Calculated properties

r2SCAN shifted to the HSE06 gap gives lead disulfide (I4/mcm) a n(E ⊥ c) at 589 nm of 3.83 and a real part of the refractive index for E ∥ c at 589 nm of 3.50.
r²SCAN gives TiFeSb (Pnma) a size of the spin moment per titanium atom with spin-orbit interaction included of 0.54 μB and a size of the spin moment per iron atom with spin-orbit interaction included of 2.23 μB.
r2SCAN+rVV10 gives GaSeF (Pnnm) a F 2p PDOS per atom integrated over occupied states of 5.6 and a F 2p-band center vs. VBM (occupied states) of -3.28 eV.
r²SCAN predicts that Ba6MgCu2 (Immm) has an enthalpy of formation of 0.01 eV/atom.